CsNdGeI6 (P312)
functional: r2SCAN+rVV10 shifted to the HSE06 gap
n$_{⊥c}$ (λ = 589 nm): 2.24
n$_c$(589 nm): 2.16

BaCu$_2$(PO$_4$)$_2$·H$_2$O (No. 19)
functional: r2SCAN shifted to the HSE06 gap
refractive index along the a axis at 589 nm: 1.75
refractive index along the b axis at 589 nm: 1.76
n$_c$(589 nm): 1.75